Calculated properties

With hybrid DFT (HSE06), we obtain for an O vacancy with added 2 F near the interface of amorphous Al2O3 on amorphous InGaZnO4 (2.4 Å into the amorphous InGaZnO4 from interface 1) (remark: one site in one model; shallow levels aren't counted) an only stable charge state within the gap of amorphous InGaZnO₄ of 0.00 e.